Computed values

- sodium calcium iridium oxide NaCa3IrO6 (space group R-3c): r²SCAN magnitude of ms(Ir) with SOC 0.69 Bohr magnetons
- rubidium gold plutonium oxide Rb2AuPuO6 (space group I4/mmm): r²SCAN+U magnitude of ms(Pu) with SOC 0.95 Bohr magnetons
- CuCdPu2O8 (space group Cmmm): r²SCAN+U magnitude of ms(Cu) with SOC 0.62 Bohr magnetons, magnitude of ms(Pu) with SOC 1.77 Bohr magnetons
- nickel platinum silicide Ni3Pt4Si (space group I4/mmm): r²SCAN magnitude of ms(Pt) with SOC 0.18 Bohr magnetons, total spin magnetic moment with spin-orbit coupling 2.84 μB per formula unit
- cadmium palladium neptunium oxide Cd2PdNpO6 (space group C2/m): r²SCAN+U magnitude of ms(Np) with SOC 0.90 Bohr magnetons
- La-Gd-Mg-Ir compound LaGd2Mg3Ir3 (space group Amm2): r²SCAN magnitude of ms(Gd) with SOC 7.06 Bohr magnetons
- strontium lanthanum osmium oxide Sr2LaOsO6 (space group P21/c): r²SCAN magnitude of ms(Os) with SOC 1.35 Bohr magnetons
- Ta-Mn-Ru compound Ta4MnRu3 (space group Pmmm): r²SCAN magnitude of ms(Mn) with SOC 1.59 Bohr magnetons
- K2MgPuCl6 (space group P21/c): r²SCAN+U magnitude of ms(Pu) with SOC 5.34 Bohr magnetons, total spin magnetic moment with spin-orbit coupling 5.87 μB per formula unit
- CuAuF4 (space group I4/mcm): r²SCAN magnitude of ms(Cu) with SOC 0.30 Bohr magnetons, magnitude of ms(Au) with SOC 0.19 Bohr magnetons
- Pd-Pt-Au compound Pd3PtAu2 (space group P4/mmm): r²SCAN magnitude of ms(Pt) with SOC 0.24 Bohr magnetons, total spin magnetic moment with spin-orbit coupling 0.59 μB per formula unit
- rubidium scandium plutonium selenide Rb2ScPuSe4 (space group P2/m): r²SCAN+rVV10 magnitude of ms(Pu) with SOC 4.61 Bohr magnetons, total spin magnetic moment with spin-orbit coupling 4.85 μB per formula unit
- YCmZr2O7 (space group Imma): r²SCAN Cm spin moment magnitude (with SOC) 6.23 Bohr magnetons
- copper chromium telluride Cu2CrTe4 (space group I-42m): r²SCAN+rVV10 magnitude of ms(Cr) with SOC 2.34 Bohr magnetons, magnitude of ms(Te) with SOC 0.14 Bohr magnetons
- Zr2Au4Al3 (space group Cmce): r²SCAN magnitude of ms(Zr) with SOC 0.18 Bohr magnetons, total spin magnetic moment with spin-orbit coupling 0.60 μB per formula unit
- KGdPo2 (space group R-3m): r²SCAN+rVV10 magnitude of ms(Gd) with SOC 7.01 Bohr magnetons